DFT results

amorphous HfO2 with 6.7 OH per nm², carrying the product of Ru(tmm)(CO)3 → Ru(tmm)(CO)2* + CO, reaction Ru(tmm)(CO)2* + H2 → RuH(CO)2(tmm·H)* (and then RuC6H8O2 leaves to the gas), 1.19 nm² cell, gas at 10 Pa by transition-state theory on ωB97M-V//r²SCAN+rVV10 (remark: not checked against measurements; one patch of a glass that a learned potential made) => log10(k/s⁻¹) from the adsorbed state at 250 °C 5.1
(101) face of α-cristobalite (SiO$_{2}$) bearing 4.9 single silanol groups per square nanometer, reaction O-H* + Ru(PhEt)(Et-chd) → O-Ru(Et-chd)(PhEt·H)* (Ru(PhEt)(Et-chd) = (1-ethyl-1,4-cyclohexadiene)(ethylbenzene)ruthenium), 1.63 nm² cell, gas at 10 Pa by transition-state theory on HSE06-D3(BJ)//r²SCAN+rVV10 (remark: r2SCAN+rVV10 missed its lab check on sticking probabilities; a lower path may exist; with estimated vibrations) => log10(k/s⁻¹) from the adsorbed state at 250 °C -6.7